bixbyite diindium trioxide (space group Ia-3, No. 206), molybdenum-on-indium substitution complexed with an oxygen self-interstitial, charge +1, on the In site with 6 O at 2.13 to 2.23 Å, atom: Mo with 7 O at 1.80 to 2.41 Å, part of the defect / HSE06 ΔSCF on r2SCAN geometries (remark: such values missed their lab check, which had only other elements) / Mo 3d XPS chemical shift vs. Mo on the In site (q = +3) -0.89 eV
Au (gold) (space group Fm-3m, No. 225), chlorine hopping between interstitial positions / RPBE on rescaled r2SCAN geometries (remark: not checked against measurements; the small cell strains the interstitial, raising its energy; the small cell strains the saddle, raising its energy; the barrier differs much at the rougher settings that chose the path) / E_m (3D diffusion, without ZPE) 0.34 eV / ZPE-corrected 3D migration barrier (ZPE from r2SCAN) 0.32 eV
reaction Ir(cod)(Cp)* → Ir(cyclo[CCHCHCHCH])(cod)* + H* on Ir(111) precovered with 1.2 (Cp) per nm², 1.61 nm² cell, cod: 1,5-cyclooctadiene / harmonic transition-state theory on rev-vdW-DF2 (remark: this method missed its lab check on clean surfaces' barriers; any barrier to entering the layer is left out; may be too fast, as any rise to the separated fragments isn't counted) / log10(s_r) at 300 °C, with s_r the reactive sticking coefficient without blocking by the layer 0.0
GaAs (gallium monoarsenide), nitrogen-on-arsenic substitution complexed with a gallium monovacancy, charge -1, C3v symmetry, local vibrational mode: the highest of 2, 2-fold degenerate / PBEsol at r2SCAN's lattice (remark: the ground state's spin is unsure; the cell may be too small) / harmonic vibrational frequency (64-site supercell, single k-point) 602 cm⁻¹
amorphous InGaZnO4 capped with amorphous Al2O3, Al atom (bonded to 3 O at 1.68 to 1.74 Å and 1 S at 2.21 Å; bonded to the added S; 2.2 Å into the amorphous Al2O3 from the interface) at an O vacancy with added S (charge 0; 0.3 Å into the amorphous Al2O3 from the interface) in a stack / r2SCAN ΔSCF on HSE06 geometries (remark: atoms' shifts narrowly missed their lab check; one small model of the interface; includes a wider rearrangement of the stack; the frozen core made Al's shifts 12% off in test molecules) / core-level shift (CLS) of Al 2p from its mean binding energy inside the pristine (defect-free) amorphous Al2O3 -0.32 eV
amorphous 1:4:1 indium-gallium-zinc oxide, In atom (bonded to 5 O; to 4 O without the defect; 2.05 Å from the defect) at an O vacancy holding one H (charge +1; as H on metal; the missing O was bonded to 1 In and 2 Ga; nearest metals Ga at 2.0 Å, In at 2.1 Å, Ga at 2.2 Å, Ga at 3.1 Å and In at 3.6 Å) / HSE06 on r2SCAN geometries (remark: such values missed their lab check, which had only other elements; a learned potential made the glass) / ¹¹⁵In nuclear quadrupole coupling constant (C_Q) 105 MHz
protolytic elimination of HCl from RuCl3F + HF to form RuCl2F2 in the gas phase / ωB97X-D3(BJ) (remark: a ground state's spin is unsure) / reacting Ru-Cl bond length in reactant 1 2.17 Å / MBO(Ru–Cl) for the reacting bond in the first reactant 1.12 / Hirshfeld partial charge on the Ru atom of the first reactant 0.61 e
amorphous 1:3:6 indium-gallium-zinc oxide, Zn atom (neighbours O at 1.93, 1.99 and 2.00 Å; H at 1.65 Å; nearest metal Zn at 2.84 Å; 1.65 Å from the defect) at an O vacancy holding one H (charge -1; as H on metal; the missing O was bonded to 1 In, 1 Ga and 2 Zn; nearest metals Zn at 1.9 Å, Zn at 2.0 Å, Ga at 2.0 Å, In at 2.2 Å and Zn at 2.8 Å) / DFT (r2SCAN) (remark: such values missed their lab check; a learned potential made the glass; it may ionize in a larger cell; metals trap two of the electrons, and in HSE06 such forms are almost never as stable as charge +1) / zinc-67 quadrupolar coupling C_Q 17.3 MHz / quadrupolar asymmetry parameter η_Q 0.38